DFT results

Crystal, Symmetry, System, Functional, Result
RbPt2Se3, R-3m, -, SCAN, calculated direct band gap 1.252 eV
Mg3CaAs2N6, "P1, no. 1", -, HSE06, calculated direct band gap 4.066 eV
Ti2Pt2GeSn, "R3m, no. 160", -, rSCAN, calculated direct band gap 1.308 eV
BaSrAgBi, F-43m, +1.5% biaxial strain in the (111) plane, HSE06, calculated direct band gap 0.578 eV; energy relative to the unstrained structure 2.726 meV per atom; mean in-plane stress σ_∥ (positive = tensile) 0.810 GPa